DFT results

Calculations on a Ga atom (bonded to 4 O at 1.81 to 1.90 Å) (the 2nd highest in coupling of 3 such) in amorphous In-Ga-Zn oxide (In:Ga:Zn = 1:4:1) (defect-free, quenched sample 6) with HSE06 on r²SCAN geometries (remark: such values missed their lab check; a learned potential made the glass; the sign means little, as η is near 1) yield a NQCC C_Q for Ga-71 of 14.6 MHz.

Calculations on an O atom (bonded to 3 In and 1 Ga; 3.99 Å from the defect) (the higher in coupling of 2 such) at interstitial H (charge -1; as H on metal; nearest metals Ga at 1.6 Å, In at 2.5 Å, In at 2.8 Å, In at 3.0 Å and Ga at 3.2 Å) in amorphous In-Ga oxide (In:Ga = 2:1) with r²SCAN (remark: such values missed their lab check; a learned potential made the glass; usually not the lowest form at this charge) yield an oxygen-17 quadrupolar coupling C_Q of 3.34 MHz and an EFG tensor asymmetry of 0.48.

Calculations on P on In's site next to P on In's site in zinc-blende InP (F-43m) (in its lowest form at each charge) with HSE yield a formation energy relative to the unstrained crystal at -1.5% hydrostatic volume strain, defect charge 0 of -173 meV, a formation energy relative to the unstrained crystal at +1.5% hydrostatic volume strain, defect charge 0 of 151 meV, a formation energy shift for q = 0 under -2% in-plane biaxial strain on (001), energetically preferred orientation of -382 meV, a formation energy shift for q = 0 under +2% in-plane biaxial strain on (001), energetically preferred orientation of 14 meV, a change in defect formation energy at -1% strain under uniaxial stress along [110] for charge state 0, most favorable orientation of -134 meV and a change in defect formation energy at +1% strain under uniaxial stress along [110] for charge state 0, most favorable orientation of -48 meV.

With HSE, we obtain for a nearest-neighbor Si<sub>C</sub>–Mg<sub>Si</sub> pair in 4H-SiC (P6<sub>3</sub>mc) (4H polytype, charge +3, spin 1/2, on the quasi-cubic site of C and the quasi-cubic site of Si, about Cs symmetry, nucleus: Mg with 3 C at 2.15 to 2.52 Å and 3 Si at 2.37 to 2.39 Å, part of the defect, 2.37 Å from the atom with the most spin) a N↑ − N↓ in the atom's Voronoi cell of 0.136 electrons, a s-orbital spin population in the atom's PAW sphere of 0.003 electrons, a PAW-sphere p spin population of the atom of 0.029 electrons and an integrated d spin density inside the atomic PAW sphere of 0.010 electrons.